ordered Ga0.75Al0.25P0.5Sb0.5 (space group No. 6) / HSE06 hybrid DFT / theoretical width of the largest electronic gap close to E_F 0.578 eV / theoretical ε(lowest unoccupied) − ε(highest occupied) 0.578 eV